DFT results

Within r2SCAN, KTeSe (I-42d, no. 122) is found to have a formation energy of -0.79 eV atom⁻¹.